compound & symmetry & method & result \\
\hline
Ba3Ag4Zn4 & Immm & r2SCAN meta-GGA & interband imaginary permittivity ε″ at 0.5 eV 90; interband imaginary permittivity ε″ at 0.75 eV 59; interband imaginary permittivity ε″ at 1 eV 35; interband imaginary permittivity ε″ at 1.25 eV 25; interband imaginary permittivity ε″ at 1.5 eV 20; interband imaginary permittivity ε″ at 2 eV 11 \\
Ir3ZnAl2 & P4/mmm & r2SCAN meta-GGA & interband imaginary permittivity ε″ at 3 eV 12; interband imaginary permittivity ε″ at 5 eV 7.1 \\
CaLaIn & P3m1 & r2SCAN meta-GGA & interband imaginary permittivity ε″ at 3 eV 8.7; interband imaginary permittivity ε″ at 5 eV 3.7 \\
ScHf$_4$Ru$_5$ & P4/mmm & r2SCAN meta-GGA & interband imaginary permittivity ε″ at 3 eV 17; interband imaginary permittivity ε″ at 5 eV 14 \\
Mg$_4$Pt$_7$Ga$_6$ & Im$\bar{3}$m & r2SCAN meta-GGA & interband imaginary permittivity ε″ at 0.5 eV 69; interband imaginary permittivity ε″ at 0.75 eV 42; interband imaginary permittivity ε″ at 1 eV 40; interband imaginary permittivity ε″ at 1.25 eV 30; interband imaginary permittivity ε″ at 1.5 eV 14; interband imaginary permittivity ε″ at 2 eV 14 \\
Nb$_3$CrMn$_2$ & P4/mmm & r2SCAN meta-GGA & interband imaginary permittivity ε″ at 0.5 eV 25; interband imaginary permittivity ε″ at 0.75 eV 25; interband imaginary permittivity ε″ at 1 eV 30; interband imaginary permittivity ε″ at 1.25 eV 29; interband imaginary permittivity ε″ at 1.5 eV 30; interband imaginary permittivity ε″ at 2 eV 35 \\
Hf$_3$Pd$_2$PtAl$_3$ & P$\bar{6}$ & r2SCAN meta-GGA & interband imaginary permittivity ε″ at 3 eV 14; interband imaginary permittivity ε″ at 5 eV 11 \\
Ti$_3$PtN & I4/mcm & r2SCAN meta-GGA & interband imaginary permittivity ε″ at 3 eV 16; interband imaginary permittivity ε″ at 5 eV 11 \\
InHfS2 & R3m & r2SCAN meta-GGA & interband imaginary permittivity ε″ at 0.5 eV 17; interband imaginary permittivity ε″ at 0.75 eV 28; interband imaginary permittivity ε″ at 1 eV 24; interband imaginary permittivity ε″ at 1.25 eV 9.6; interband imaginary permittivity ε″ at 1.5 eV 3.2; interband imaginary permittivity ε″ at 2 eV 1.2 \\
cubic AgCu4Tm & F-43m, #216 & r2SCAN meta-GGA & interband imaginary permittivity ε″ at 0.5 eV 152; interband imaginary permittivity ε″ at 0.75 eV 54; interband imaginary permittivity ε″ at 1 eV 20; interband imaginary permittivity ε″ at 1.25 eV 11; interband imaginary permittivity ε″ at 1.5 eV 11; interband imaginary permittivity ε″ at 2 eV 22 \\
NbW$_4$Si$_{10}$ & I4/mmm & r2SCAN meta-GGA & interband imaginary permittivity ε″ at 0.5 eV 12; interband imaginary permittivity ε″ at 0.75 eV 9.3; interband imaginary permittivity ε″ at 1 eV 10; interband imaginary permittivity ε″ at 1.25 eV 7.5; interband imaginary permittivity ε″ at 1.5 eV 7.1; interband imaginary permittivity ε″ at 2 eV 8.4 \\
Zr6RuIr & I4/mmm & r2SCAN meta-GGA & interband imaginary permittivity ε″ at 0.5 eV 84; interband imaginary permittivity ε″ at 0.75 eV 62; interband imaginary permittivity ε″ at 1 eV 37; interband imaginary permittivity ε″ at 1.25 eV 28; interband imaginary permittivity ε″ at 1.5 eV 25; interband imaginary permittivity ε″ at 2 eV 27 \\